Simulation summary

formula	case	theory	remark	B-H bond length in the transition state (breaking bond) [angstrom]	ν‡ (magnitude of the imaginary frequency, fixed slab) [cm^-1]	transition-state net Bader charge of the adsorbate [e]	ZPE difference between transition state and initial state [eV]
the reaction BH3* → BH2* + H* on Ir(111) precovered with 7.8 Cl per nm²	1.03 nm² cell	rev-vdW-DF2	the search may have missed a lower arrangement of the layer; the saddle is mainly another motion than the bond's breaking; further bonds break past the saddle	1.36	288	0.14	-0.03